Calculated properties

r2SCAN+rVV10 predicts that (3-aminopropyl)triethoxysilane adsorbed on TiN(111), with a full layer of O in the places of the next N (coverage 0.68 per nm², intact) (remark: an idealized termination; a bond of the surface opens) has a shortest adsorbate–surface N–Ti distance of 2.08 Å, a maximum adsorption-induced C–N bond length change of 0.041 Å, a maximum adsorption-induced N–H bond length change of 0.030 Å and a maximum adsorption-induced Si–O bond length change of -0.020 Å.